Calculated properties

Within PBEsol on HSE06 geometries, a complex of an Al atom occupying a Zr lattice site and an Al atom occupying a Zr lattice site in monoclinic zirconia (P21/c) (charge -1, spin 1/2, about C1 symmetry, nucleus: Zr with 7 O at 2.09 to 2.25 Å, 3.42 Å from the atom with the most spin) (remark: this charge is never the stable one; the isotropic part is numerically unsure by about 3 MHz; the isotropic part lacks core polarization) is found to have a ⁹¹Zr isotropic hyperfine coupling constant of 3.53 MHz.